According to DFT (r2SCAN), Ni₂PdCu₆ (P6̄m2, #187) has a ρλ product along the least favorable axis of 15.9 ×10⁻¹⁶ Ω m² and a charge-current spin polarization Pj of 14 %.